InGa2AlP4 (I-4)
functional: r2SCAN
theoretical band gap: 1.95 eV

C10H7Sb3 (P-1)
functional: MS0
theoretical band gap: 1.10 eV

La2CI2 (P-3m1)
functional: HSE12s
theoretical band gap: 0.86 eV

Np3Se4 (I-43d)
functional: PBEsol
theoretical band gap: 0.00 eV

NiPtAl2 (P4/mmm), +3% shear strain between [100] and [001]
functional: PBEsol
theoretical band gap: 0.00 eV

ScNi2Si3 (I4/mmm), +3% strain applied along the [100] axis
functional: HSE06
theoretical band gap: 0.00 eV

C3H6N8 (P-1), at 0.5 gigapascals
functional: DD-RSH-CAM
theoretical band gap: 7.05 eV

antiperovskite Ca3SnO (Pm-3m), +1.5% biaxial strain in the (110) plane
functional: QSGW
theoretical band gap: 0.78 eV